Computed values

Task: estimate the r2SCAN meta-GGA result for the (100) surface of Ta12O29 in C2/m (ending in half a plane of O over Ta, O (out of TaO), half a plane of O, Ta (out of TaO), O, O, half a plane of O and Ta).
Answer: surface energy 1.18 J/m²

Q: What does r²SCAN+U+rVV10 give for a (110)-oriented surface of N₂H₈VOF₄ in #33 (outermost layer H (out of NH₂O), subsurface NHO (out of NH₂O) and HF)?
A: The surface energy is 0.31 J/m².

Task: estimate the r2SCAN meta-GGA result for the (10-10) surface of C14 NbCo2 in P63/mmc (ending in Nb2Co over 2 Co).
Answer: surface energy 2.60 J/m²

Q: What does r2SCAN meta-GGA give for a (111)-oriented surface of TlCa₃ in #225 (outermost layer half a plane of Ca, subsurface Ca and Tl)?
A: The surface energy is 0.51 J/m².

Task: estimate the r2SCAN meta-GGA result for a (112)-oriented surface of Ni₂HoB₂C in #139 (outermost layer B, subsurface HoNi₂C).
Answer: surface energy 1.73 J/m²

Task: estimate the r²SCAN+rVV10 result for the (001) surface of PtSe2 in Pbca (ending in Se over Pt).
Answer: surface energy 0.21 J/m²

Q: What does r2SCAN meta-GGA give for a (001)-oriented surface of Ir₂Fe in #63 (outermost layer Ir2Fe, subsurface Ir2Fe)?
A: The surface energy is 2.13 J/m².

Q: What does r²SCAN+rVV10 give for the (10-17) surface of SiAsSe3 in R-3 (ending in Se over Se (out of SiSe), Si (out of SiSe), Se, As and Se)?
A: The surface energy is 0.30 J/m².

Task: estimate the r2SCAN meta-GGA result for a (101̄)-oriented surface of CaS₃O₁₀ in #14 (outermost layer half a plane of O, subsurface half a plane of O, O, S₃O₂, CaO₄, 2 O, CaO₄, S₃O₂, O and 2 O).
Answer: surface energy 0.27 J/m²

Task: estimate the r2SCAN meta-GGA result for the (101) surface of TaCoB2 in Pnma (ending in 2 Co over 2 B).
Answer: surface energy 3.44 J/m²

Task: estimate the r²SCAN+U result for a (100)-oriented surface of orthorhombic perovskite UNaO₃ (outermost layer 2 O, subsurface NaO).
Answer: surface energy 1.09 J/m²

Q: What does r2SCAN meta-GGA give for the (101) surface of Mg2Pt in I4/mcm (ending in Mg over Pt)?
A: The surface energy is 1.21 J/m².

Task: estimate the r²SCAN+U result for a (112̄0)-oriented surface of MnCaSr₃O₆ in #167 (outermost layer 2 Sr, subsurface 2 O).
Answer: surface energy 1.04 J/m²

Q: What does r²SCAN+rVV10 give for a (101)-oriented surface of Al₂GeTe in #122 (outermost layer half a plane of Al, subsurface Te)?
A: The surface energy is 0.92 J/m².

Task: estimate the r²SCAN+rVV10 result for a (102̄)-oriented surface of As₂S₃O₁₂ in #14 (outermost layer O, subsurface half a plane of O and O).
Answer: surface energy 0.43 J/m²

Task: estimate the r2SCAN meta-GGA result for the (100) surface of HoNiSi2 in Cmcm (ending in HoNiSi2 over HoNiSi2).
Answer: surface energy 1.70 J/m²

Q: What does r²SCAN+rVV10 give for a (102̄)-oriented surface of triclinic NbS₃ (outermost layer S, subsurface half a plane of S and S)?
A: The surface energy is 0.40 J/m².

Task: estimate the r2SCAN meta-GGA result for a (112̄0)-oriented surface of RuCa₄O₆ in #167 (outermost layer Ca₂O₂, subsurface Ca).
Answer: surface energy 0.99 J/m²

Q: What does r2SCAN meta-GGA give for a (100)-oriented surface of Ti₄N in #65 (outermost layer Ti, subsurface Ti₂N)?
A: The surface energy is 2.57 J/m².

Q: What does r²SCAN+U give for a (0001)-oriented surface of CsFe₃Se₂O₆F₆ in #164 (outermost layer half a plane of Cs, subsurface 3 O)?
A: The surface energy is 0.25 J/m².

Task: estimate the r2SCAN meta-GGA result for a (001)-oriented surface of Co₂ZrSi₂ in #139 (outermost layer half a plane of Zr, subsurface Si).
Answer: surface energy 2.18 J/m²

Q: What does r2SCAN meta-GGA give for the (0001) surface of SrZnSi in P63/mmc (ending in half a plane of Sr over ZnSi)?
A: The surface energy is 1.02 J/m².

Q: What does r2SCAN meta-GGA give for a (114)-oriented surface of Zn₄Ag₃Mg in #71 (outermost layer Zn4Ag3Mg, subsurface Zn4Ag3Mg)?
A: The surface energy is 0.82 J/m².

Task: estimate the r²SCAN+U result for a (312̄)-oriented surface of Ni₄ZnO₅ in #12 (outermost layer Ni4ZnO5, subsurface Ni4ZnO5).
Answer: surface energy 1.07 J/m²